Compound, Symmetry, Case, Method, Result
Cu3 Ni1 Pt2, "P3̄m1, no. 164", +1% biaxial strain in the (0001) plane, DFT (PBE), net moment 0.15 μB per atom
Ti2Fe4PbC, R-3m, -, DFT (PBEsol), density of states within about 0.2 eV of the Fermi level 0.934 states/eV per atom; spin polarisation near the Fermi level -36.99 %; largest spin moment on one atom 0.929 μB
germanium dichloride, "P3̄m1, no. 164", -, rVV10, shear modulus (Hill average) 10.65 GPa; Young's modulus (Hill average) 27.49 GPa; elastic constant C11 49.83 GPa; elastic constant C12 16.14 GPa; elastic constant C13 13.46 GPa
GeSiCSn, R3m, -, PET-OMAD-S (machine-learned potential), energy of formation 0.34 eV per atom
ordered Ba₀.₅Sr₀.₅ZrO₃, "Amm2, no. 38", -, DFT-LDA, mean electron mass 0.54 electron masses
Ba1 Co1 O1 Se1, "Cmcm, no. 63", -, DFT (PBEsol), lattice constant a 4.040 Å; lattice constant b 12.80 Å; lattice constant c 6.098 Å; density 6.134 g/cm³; mean distance to the nearest neighbour 2.267 Å
germanium monoxide, "Cmc2₁, no. 36", -, DFT-LDA, mean electron mass 0.37 electron masses
PbZnSnSe4, I-4, -2% uniaxial strain along [001], DFT (PBEsol), volume 30.1 Å³ per atom
Au4 Ge1 In1, "P6̄m2, no. 187", -, DFT (PBE), calculated band gap 0.00 eV
In1 O4 Rb1 V1, "Imm2, no. 44", -, PBE+U, lattice constant a 5.904 Å; lattice constant b 9.342 Å; lattice constant c 10.65 Å
HgSTe4, Pmmn, -, DFT (PBEsol), volume 29.8 Å³ per atom
Ca4 O1 P1 Sb1, "I4mm, no. 107", +1.6% biaxial strain in the (001) plane, DFT (PBEsol), strain normal to the (001) plane -0.937 %